Simulation summary

AlBNAs (space group R3m), -3% [0001] uniaxial strain, lateral dimensions fixed by PET-OMAD-S+D3(BJ) (machine-learned potential) -> energy relative to the unstrained cell 11.53 meV/atom, uniaxial stress, positive in tension -10.44 GPa